r²SCAN predicts that tetragonal LaCuGa3 (I4mm, no. 107) has a formation energy from the elements of -0.61 eV per atom.
r²SCAN, with faces that a learned potential relaxed and DFT didn't gives vaterite-type thulium orthoborate (C2/c, no. 15) a 5 nm particle formation energy from slabs optimized with a machine learning potential rather than DFT of -3.328 eV per atom.